With HSE06, we obtain for an O-site vacancy in baddeleyite-type hafnium oxide (in its lowest form at each charge) (remark: not checked against measurements) a relaxation volume (charge +1, Fermi level at the valence band top) of -1.5 Å³ and a relaxation volume (charge +1, Fermi level at the conduction band bottom) of -1.5 Å³.
With ωB97M-V with measured sublimation enthalpies and rev-vdW-DF2's formation energy of the solid, we obtain for the reaction Ru(acac)3(g) + SiH3N(CH3)2(g) → RuSi(s) + 6/5 CH2CCCCH2(g) + CH3NCH2(g) + 3 CH3CHO(g) + 3 CO(g) + 41/10 H2(g) (acac: acetylacetonate) (remark: this method missed its lab check) a reaction enthalpy at 298 K of 8.13 eV.
Calculations on Pca2₁ ZrO2 with 6.25% Ce on the cation sites ((111) film at -3% biaxial strain, one quasi-random Zr30Ce2O64 cell, single domain, axis 1 the long one and 3 along the polarization as counted from fluorite) with LDA (remark: not checked against measurements) yield an elastic constant C44 of 82 GPa, an elastic constant C55 of 92 GPa and an elastic constant C66 of 130 GPa.
Calculations on W(CO)6 adsorbed on a full inhibitor layer of (dimethylamino)trimethylsilane (bound by SiMe3(NMe2) + H* → SiC3H9* + C2H7N; 2.7 per nm²), less one molecule per cell, on a-Al2O3 with a surface OH coverage of 7.2 per nm² (1.11 nm² cell, gas at 10 Pa) with transition-state theory on HSE06-D3(BJ)//r2SCAN+rVV10 (remark: not checked against measurements; one patch of a glass that a learned potential made; the slab has a lower form; with estimated vibrations) yield a log10 of the equilibrium fractional coverage by the intact molecule, ignoring reactions (250 °C) of -6.1.